Calculated properties

crystal; space group; functional; result
NbMo2B4; No. 71; r2SCAN; E_form -0.6 eV atom⁻¹
ScPd12B6; No. 36; r2SCAN; volume per atom 13 Å^3/atom
SnSi29N40; No. 6; r2SCAN; volume per atom 11 Å^3/atom
Cu2MgSiTe3S; No. 8; DD-r²SCANH with spin-orbit coupling; theoretical Eg 1.7 eV